r2SCAN+rVV10 run on GaN₇Sc₆ [I4/mmm], point defect C_N (site 1 of 4), 14.3% C (remark: doubtful) finished: net μ_spin per cell = 0.115 μB, maximum spin magnetic moment on a single atom = 0.079 μB
GGA-PBEsol run on YScGa [Pnma] finished: mean density of states in a window of roughly ±0.4 eV centred on EF = 1.023 states/eV per atom, polycrystalline shear modulus in the Voigt-Reuss-Hill approximation = 29.24 GPa, VRH Young's modulus = 76.64 GPa, isotropic Poisson ratio (VRH) = 0.310, aggregate compressional wave velocity VP = 4.653 km/s, polycrystalline shear wave velocity = 2.439 km/s
HSE06 run on (010) HgTe₄Zn₃ surface [Cm], 8.7 Å film finished: theoretical VBM–CBM gap = 2.17 eV
GGA-PBEsol run on (100) As₂Sr₃ surface [Immm], 9.1 Å film finished: γ_surf = 0.73 J/m²
HSE06+D3(BJ) run on MoTe₄V [Cm] finished: mean density of states in a window of roughly ±0.2 eV centred on EF = 0.307 states/eV per atom
WC run on Ca₂Pt₃Rh [R3̄m] finished: mean density of states in a window of roughly ±0.4 eV centred on EF = 0.537 states/eV per atom
r²SCAN run on O₆Pb₂SnTi [R3], point defect Al_Pb (site 2 of 2), 1 in 8 (remark: doubtful: a label or description may not fit the structure that was computed) finished: average distance from the dopant site to its 3 nearest neighbors = 1.846 Å, relative change in volume per atom = -2.996 %
r²SCAN run on Al₇Co₂GaIr₄Rh₂ [C2/m], close pair (remark: doubtful) finished: mean density of states in a window of roughly ±0.4 eV centred on EF = 0.364 states/eV per atom
GGA-PBEsol run on MoW₇ [R3̄m], point defect Nb_Mo, 1 in 4 (remark: doubtful) finished: substitution energy = -0.39 eV
r²SCAN run on In3Al3As2Sb4 [Cm] finished: E_f = -0.28 eV per atom
HSE06 run on (010) Ca₃Ga₄Ni₂ surface [C2/m], 6.4 Å film finished: theoretical VBM–CBM gap = 0.00 eV
HSE06 run on B₄IrPt [Pmm2] finished: theoretical VBM–CBM gap = 0.00 eV
HSE06 run on NaCu3Hg2Ge2S8 [C2] finished: mixing energy relative to Na₂HgGeS₄ and Cu₂HgGeS₄ in the I4̄2m structure = 19.72 meV per atom
HSE06 run on LaVOSe2 [C2/m], (010) surface, 5.8 Å film finished: magnetic moment per atom = 0.33 Bohr magnetons per atom
GGA-PBEsol run on BP₂Ru₃Sc₃ [P6̄2m], point defect Cu_Ru, 16.7% Cu finished: mean density of states in a window of roughly ±0.4 eV centred on EF = 0.365 states/eV per atom
PET-MAD-S 1.6 (machine-learned potential) run on VPd3Cu2 [P4/mmm] finished: polycrystalline shear modulus in the Voigt-Reuss-Hill approximation = 67.83 GPa, VRH Young's modulus = 177.3 GPa, C11 = 251.2 GPa, C12 = 76.51 GPa, C13 = 131.1 GPa, C33 = 200.2 GPa